DFT results

## B4Cd2Zr3 (P-3m1)
r²SCAN results
density: 7.02 g/cm³
energy above competing phases: 36 meV/atom
cohesive energy: 5.61 eV/atom
states at Fermi level: 0.29 per eV per atom

## Sc2Se2Te (C2)
r2SCAN+rVV10 results
volume: 25.6 Å³/atom